BaSrCa2Te8 (space group P422) by r2SCAN meta-GGA → electron effective mass 0.43 m_e
C₈H₆S₂ (space group No. 14), uniaxial strain ε = +1.5% along [001] by r2SCAN+D3(BJ) (remark: doubtful) → electron effective mass 2.84 m_e
Sr3Bi2S4Te2 (space group R-3m) by r2SCAN+D4 → electron effective mass 0.22 m_e
BaAu₂GeS₂Se₂ (space group No. 18) by DFT (PBEsol) → electron effective mass 0.47 m_e
ordered Ga₀.₄Al₀.₆N (space group No. 44), [001], [100] shear strain component = +6.75% by AM05 (remark: doubtful) → electron effective mass 0.37 m_e
C4H6N4O3S2 (space group P-1), -0.5% biaxial strain in the (100) plane by r2SCAN+D4 (remark: doubtful) → electron effective mass 3.16 m_e
BaMgC₂N₄ (space group No. 166) by mBEEF → electron effective mass 0.76 m_e
LiCuZnHfS₄ (space group No. 16), uniaxial strain ε = +2% along [010] by TPSS → electron effective mass 0.51 m_e